First-principles data

crystal & space group & system & method & result \\
\hline
CaMg2Bi6 & R-3m & no spin & r2SCAN+rVV10 & crystallographic density D$_x$ 7.73 g/cm^3; cohesive energy of the solid 2.59 eV atom⁻¹; electronic density of states at the Fermi level N(E$_F$) 0.004 per eV per atom \\
trigonal GaAlSb$_2$ & P3m1 & - & r2SCAN+rVV10 & cell volume per atom 29 Å3/atom \\
Li₂SrSiTe₄ & I4̄2m, no. 121 & - & r2SCAN+rVV10 & computed E$_g$ 0.9 eV \\
Li2CuSb & P4/nmm & - & r²SCAN & crystallographic density D$_x$ 5.13 g/cm^3; signed distance to the hull of all other phases (positive above) 74 meV/atom; cohesive energy of the solid 2.83 eV atom⁻¹ \\
monoclinic Zr$_3$OS$_5$ & Cm & - & r2SCAN+rVV10 & computed E$_g$ 1.3 eV \\
Lu2W3O12 & P-421m & - & r2SCANh & ε$_s$ 7 \\
Pt2Si & I4/mmm & - & r2SCAN, from the Fermi surface & ⟨ω$_p$⟩ 7.36 eV \\
hexagonal RhBO$_3$ & P6$_3$22 & - & r²SCAN & E$_f$ -1.7 eV atom⁻¹ \\